Computed values

Compound; Symmetry; System; Theory; Result; expt.
ilmenite-type MnNiO3; R-3; -; MS1; highest spin moment of any atom 2.620 Bohr magnetons; ordered moment 2.2 μB (for Mn, neutron diffraction)
Sr2MnSnO6; #87; -; SOGGA; effective mass of electrons 0.86 m₀; -
Ti2CuAg3; #187; +0.75% biaxial strain parallel to (11-20); r2SCAN meta-GGA; lattice strain perpendicular to the (11-20) planes -0.643 %; -
Si4CGe3; #38; under 6 GPa; AM05; DOS within ~0.2 eV of EF 0.080 states/eV per atom; -
CdZn3SSe3; Cm; -; DFT (PBEsol); atomic volume 23 Å³ per atom; -
NaHClBr; #8; ε_biax = +1.5% in the (100) plane, all other strains zero; HSE06+BSE; "electron–hole binding energy of the lowest direct excitonic state 1.017 eV; first bright exciton energy EX 4.617 eV; refractive index at 589 nm including excitonic effects 1.832"; -
Ca5Mg; #123; -; r2SCAN meta-GGA; atomic volume 39 Å³ per atom; -
SnBi4S7; P-3m1; +1.2% uniaxial strain along [11-20]; r2SCAN+rVV10; "cell parameter a 4.029 Å; c lattice constant 21.97 Å; ρ 6.293 g/cm³; mean distance to the closest neighbouring atom 2.781 Å; shortest S–neighbor distance in the first coordination shell 2.719 Å; longest S–X distance (X = first-shell neighbor) 2.995 Å"; -
BaMgSe2; Cmcm; on the lattice of BaMgS2; HSE06 hybrid DFT; calculated Eg^dir 2.682 eV; -
ScAl3N4; R3m; -0.75% biaxial strain in the (0001) plane; PET-MAD-S 1.6 (machine-learned potential); atomic volume 11 Å³ per atom; -
AgY4Ga3; P4/mmm; -; DFT (PBEsol); "frequency of the lowest Γ-point optical mode (negative values denote imaginary frequencies) 40.95 cm^-1; ρab (phonon-limited, 300 K) 49.32 micro-ohm cm; 300 K lattice-scattering resistivity along c 40.58 micro-ohm cm; dimensionless electron–phonon coupling λel-ph 0.259; electron mean free path λ (300 K) 6.952 nm"; -
KAlSiO4; #82; ε_biax = +3.6% in the (110) plane, all other strains zero; r2SCAN meta-GGA; εs 7; -